According to r2SCAN, Cs2CaLaBr6 (space group R3m) has a formation energy from the elements of -2.13 eV/atom.
At the r2SCAN level, Co2NiSi (space group Fm-3m) shows a formation energy from the elements of -0.25 eV/atom.
At the HSE06 level, PbBiO2I (space group I4mm) shows a formation energy from the elements of -1.05 eV/atom.
At the r2SCAN level, NaLuOsH6 (space group F-43m) shows a formation energy from the elements of -0.57 eV/atom.